{"compound": "F-modified Si(100) (13.5 F nm⁻² added to the bare p(2×2) buckled-dimer reconstruction)", "system": "one impact of a neutral 15 eV Ar atom, incident along the normal, aimed at a point 0.1 Å from the highest atom, which is F, on a line that passes 0.10 Å from F 1.0 Å above the top and 1.01 Å from Si 0.2 Å below the top, slab at 0 K", "method": "RPBE molecular dynamics", "remark": "not checked against measurements; one trajectory, not a mean", "kinetic energy of the reflected Ar [eV]": 1.12, "share of its energy that the reflected Ar keeps [%]": 7.5}